Calculations on TiNBr2 adsorbed on N/Ti-terminated TiN(100) with rev-vdW-DF2 yield a shortest Ti–N bond length between adsorbate and surface of 2.00 Å, a minimum Ti(ads)-Ti(surf) bond distance of 2.75 Å, a shortest Br–Ti bond length between adsorbate and surface of 2.81 Å, a shortest N–Ti bond length between adsorbate and surface of 1.89 Å, a length of the Ti–Br bond in the adsorbed state of 2.50 Å and a length of the Ti–N bond in the adsorbed state of 1.72 Å.